Calculated properties

monoclinic hafnium oxide [P2₁/c], Au interstitial, M_tot = 0 μ_B at q = +3, M_tot = 1 μ_B at q = +2 by DD-r2SCAN (remark: one charge is never the lowest (negative U)) → mass-weighted lattice relaxation ΔQ between the +3 and +2 charge states 2.16 amu^½ Å, maximum atomic displacement between charge states +3 and +2 0.13 angstrom
beta-silicon nitride, Os substituting for Si, M_tot = 1 μ_B at q = -5, M_tot = 0 μ_B at q = -6 by DD-r2SCAN (remark: an unsure charge correction) → mass-weighted lattice relaxation ΔQ between the -5 and -6 charge states 1.21 amu^½ Å, maximum atomic displacement between charge states -5 and -6 0.09 angstrom